First-principles data

[DFT-PBEsol] rhombohedral PdNi2Ge4 [R-3m, no. 166], +3% isotropic strain within the (0001) plane: electronic density of states near the Fermi level (within about 0.2 eV) = 0.355 states/eV per atom, E_strained − E_unstrained = 20.86 meV/atom, mean in-plane stress σ_∥ (positive = tensile) = 7.043 GPa
[DFT-PBEsol] tetragonal Zr4IrGa [I422, no. 97]: electronic density of states near the Fermi level (within about 0.2 eV) = 0.915 states/eV per atom, Voigt–Reuss–Hill shear modulus = 39.57 GPa, isotropic Young's modulus in the Voigt–Reuss–Hill (VRH) scheme = 108.2 GPa, elastic stiffness c11 = 195.1 GPa, elastic stiffness c12 = 117.5 GPa, elastic stiffness c13 = 106.9 GPa
[DFT-r2SCAN] Cu2SnO3 [Imm2]: electronic density of states near the Fermi level (within about 0.2 eV) = 0.181 states/eV per atom
[HISS] tetragonal Hf3TiCN3 [P4/mmm, no. 123], lattice fixed to that of Hf3ZrCN3: electronic density of states near the Fermi level (within about 0.2 eV) = 0.256 states/eV per atom
[DFT-PBEsol] AlB2-type VB2 [P6/mmm], +3% uniaxial strain along [0001], other dimensions held: electronic density of states near the Fermi level (within about 0.2 eV) = 0.438 states/eV per atom, average Fermi velocity = 4.650 10⁵ m/s, E_strained − E_unstrained = 10.22 meV/atom, uniaxial stress σ (positive in tension) = 14.17 GPa
[DFT-HSE06] Z phase (TaCrN): electronic density of states near the Fermi level (within about 0.2 eV) = 0.271 states/eV per atom, Voigt–Reuss–Hill shear modulus = 206.4 GPa, isotropic Young's modulus in the Voigt–Reuss–Hill (VRH) scheme = 513.0 GPa, elastic stiffness c11 = 677.9 GPa, elastic stiffness c12 = 264.3 GPa, elastic stiffness c13 = 153.3 GPa
[DFT-HSE06] cubic ScRuNiSn [F-43m, no. 216]: electronic density of states near the Fermi level (within about 0.2 eV) = 0.614 states/eV per atom, average Fermi velocity = 4.543 10⁵ m/s, elastic stiffness c11 = 134.9 GPa, elastic stiffness c12 = 177.1 GPa, elastic stiffness c44 = 87.72 GPa
[DFT-HSE06] tetragonal TiCr5Ga2 [P-4m2, no. 115]: electronic density of states near the Fermi level (within about 0.2 eV) = 0.413 states/eV per atom
[vdW-DF3-opt1] trigonal HfZrSe2Te2 [P-3m1, no. 164], +1% biaxial strain parallel to (0001), zero out-of-plane strain: electronic density of states near the Fermi level (within about 0.2 eV) = 0.256 states/eV per atom, E_strained − E_unstrained = 1.605 meV/atom, mean in-plane stress σ_∥ (positive = tensile) = 1.051 GPa
[DFT-PBEsol] orthorhombic CaAlSi [Imma, no. 74]: electronic density of states near the Fermi level (within about 0.2 eV) = 0.379 states/eV per atom, Voigt–Reuss–Hill shear modulus = 50.30 GPa, isotropic Young's modulus in the Voigt–Reuss–Hill (VRH) scheme = 121.1 GPa, intraband plasma frequency ω_p (isotropic average) = 4.943 eV, ⟨ρλ⟩ (orientational average) = 14.78 10⁻¹⁶ Ω m², Poisson's ratio (Voigt–Reuss–Hill average) = 0.204
[WC] CaY2Au3 [P4/mmm]: electronic density of states near the Fermi level (within about 0.2 eV) = 0.667 states/eV per atom
[rev-vdW-DF2] SrRuIrAs2 [I-4m2], on the lattice of BaRuIrAs2: electronic density of states near the Fermi level (within about 0.2 eV) = 0.418 states/eV per atom
[optPBE-vdW] NiSi2 [Fm-3m], +2.25% biaxial strain in the (110) plane: electronic density of states near the Fermi level (within about 0.2 eV) = 0.322 states/eV per atom, average Fermi velocity = 6.760 10⁵ m/s, E_strained − E_unstrained = 7.816 meV/atom, mean in-plane stress σ_∥ (positive = tensile) = 4.385 GPa
[WC] tetragonal LaIr2Zn2B [P4/mmm, no. 123]: electronic density of states near the Fermi level (within about 0.2 eV) = 0.238 states/eV per atom
[AM05+U] inverse perovskite Sc3InN: electronic density of states near the Fermi level (within about 0.2 eV) = 0.466 states/eV per atom
[optB88-vdW+SOC] tetragonal Sr4CoCuAg2N2 [I4/mmm, no. 139]: electronic density of states near the Fermi level (within about 0.2 eV) = 0.489 states/eV per atom, largest on-site spin moment = 1.175 μB, maximum absolute local orbital moment = 0.040 μB